Computed values

## Hf0.5Zr0.5O2 with the monoclinic P21/c structure and dual cation substitution by Sc (9.38%) and V (9.38%), cell and ions relaxed to zero stress, single Hf13Zr13Sc3V3O64 SQS cell
r²SCAN+rVV10 results
lattice parameter β of the monoclinic cell: 98.6 degrees
unit-cell volume per cation site: 34.31 Å3